tetragonal Ru4GeSi (P4/mmm, No. 123) by DFT-LDA -> density of states within about 0.2 eV of the Fermi level 1.310 states/eV per atom
tetragonal YFe2GeSi (I4mm, No. 107) by rMS-RPBEl -> density of states within about 0.2 eV of the Fermi level 0.510 states/eV per atom, spin polarisation near the Fermi level -32.27 %, largest spin moment on one atom 0.950 μB
beta-MoB2 (R-3m), at 2.5 GPa by HSE12s -> density of states within about 0.2 eV of the Fermi level 0.254 states/eV per atom
Au3BiSe4 (C2/m), on the lattice of Ag3BiSe4 by HISS -> density of states within about 0.2 eV of the Fermi level 0.110 states/eV per atom